| Formula | Case | Functional | Remark | Result |
|---|---|---|---|---|
| an O vacancy in amorphous In-Zn oxide (In:Zn = 2:1) | 168-atom sample no. 5 | HISS | a learned potential made the glass; not checked against measurements; corrected for the glass's own relaxation | transition level below conduction band (+2/0, between each charge's most stable site) -0.23 eV |
| the first intermediate in the aqueous cleavage of the Si-O bond of Si(OH)3-OTi(OH)3 (a cluster model of a silicate of Ti) by water (helped by H3PO4) | 3 further explicit waters, etchant at 1 mol/L, associative path; at this point: adduct | ωB97M-V/SMD//B3LYP-D4 | - | Si-O Wiberg bond order (bond to the leaving group) 0.61; intrinsic atomic orbital charge on the central Si 1.88 e; intrinsic atomic orbital charge on the leaving O -0.83 e |